{"formula": "TaW₂Mo", "sg": "Cmm2", "xc": "LDA", "remark": "doubtful: it includes the strain energy of another functional's geometry", "E_form [eV per atom]": -0.07}
{"formula": "LuNbSe₆", "sg": "Pm", "xc": "WC", "remark": "doubtful: it includes the strain energy of another functional's geometry", "E_form [eV per atom]": -0.87}
{"formula": "Sn₃S₅Se", "sg": "Cm", "xc": "PET-MAD-S 1.6+D3(BJ) (machine-learned potential)", "E_form [eV per atom]": -0.57}
{"formula": "NbMo₂ReS₈", "sg": "Pmm2", "xc": "r2SCAN+D3(BJ)", "E_form [eV per atom]": -0.97}
{"formula": "Pb₄SO₃", "case": "freestanding sheet", "xc": "PBE", "E_form [eV per atom]": -0.76}
{"formula": "In3P2Sb", "sg": "I-4m2", "xc": "r2SCAN", "remark": "doubtful: it includes the strain energy of another functional's geometry", "E_form [eV per atom]": -0.30}
{"formula": "tetragonal SrHfO₃", "sg": "I4/mcm", "xc": "SevenNet-0 (machine-learned potential)", "E_form [eV per atom]": -3.43, "experiment": "SrHfO3 (monoclinic): formation enthalpy -1783.6 kJ/mol (298 K)"}
{"formula": "monoclinic NaOH", "xc": "PBE+D3(BJ)", "remark": "doubtful: it includes the strain energy of another functional's geometry", "E_form [eV per atom]": -1.40, "experiment": "NaOH (Cmcm): formation enthalpy -425.93 kJ/mol (298 K)"}
{"formula": "ordered GaTe₀.₅Se₀.₅", "sg": "P6̄m2", "xc": "PET-OMat-S+D3(BJ) (machine-learned potential)", "E_form [eV per atom]": -0.41}
{"formula": "Ge₃Sb₂SeS₂Te₃", "sg": "Cm", "xc": "PBEsol", "E_form [eV per atom]": -0.12}
{"formula": "ordered Cd₀.₅Zn₀.₅Se₀.₃₇₅Te₀.₆₂₅", "sg": "Pm", "xc": "PBEsol", "E_form [eV per atom]": -0.45}
{"formula": "ordered Sr₀.₇₅Ca₀.₂₅", "sg": "Pm3̄m", "xc": "PBE", "E_form [eV per atom]": 0.01}
{"formula": "GaAl2Sb3", "sg": "P3m1", "xc": "LAK", "remark": "doubtful: it includes the strain energy of another functional's geometry", "E_form [eV per atom]": -0.26}
{"formula": "ordered Hf₀.₇₅Zr₀.₂₅Te₁.₂₅Se₀.₇₅", "sg": "Cm", "xc": "MACE-MPA-0 (machine-learned potential)", "remark": "doubtful: it includes the strain energy of another functional's geometry", "E_form [eV per atom]": -1.04}
{"formula": "TaNb2N3", "sg": "R32", "xc": "r2SCAN+D3(BJ)-ATM+SOC", "E_form [eV per atom]": -1.38}
{"formula": "t-HfO₂", "xc": "AM05", "remark": "doubtful: it includes the strain energy of another functional's geometry", "E_form [eV per atom]": -3.48, "experiment": "HfO2 (phase not stated): formation enthalpy -1140 kJ/mol (293 K)"}
{"formula": "ordered Ga₁.₅Al₁.₅Sb₁.₅As₀.₅Bi", "sg": "Cm", "xc": "LDA", "remark": "doubtful: it includes the strain energy of another functional's geometry", "E_form [eV per atom]": -0.09}
{"formula": "CuNbO₃", "sg": "R3̄c", "xc": "PBE", "E_form [eV per atom]": -1.88}
{"formula": "ordered Fe₃Zn₀.₅Hg₀.₅C", "sg": "Fm3̄m", "xc": "PBE", "E_form [eV per atom]": 0.11}
{"formula": "ScNbN2Br2", "sg": "Pmm2", "xc": "PBE+D3(BJ)", "E_form [eV per atom]": -1.49}
{"formula": "In₄AlGaP₃As₃", "sg": "Cm", "xc": "PET-OMat-S+D3(BJ) (machine-learned potential)", "E_form [eV per atom]": -0.23}
{"formula": "CSi₄", "sg": "C2/m", "xc": "PET-OMat-S (machine-learned potential)", "E_form [eV per atom]": 0.36}
{"formula": "ordered Ga₀.₂Al₀.₈As₀.₂P₀.₈", "sg": "I4̄", "xc": "SevenNet-l3i5+D3(BJ) (machine-learned potential)", "E_form [eV per atom]": -0.53}
{"formula": "Ge₂NBr", "sg": "Pmn2₁", "case": "freestanding sheet, 1L", "xc": "optB88-vdW", "remark": "doubtful: it includes the strain energy of another functional's geometry", "E_form [eV per atom]": -0.25}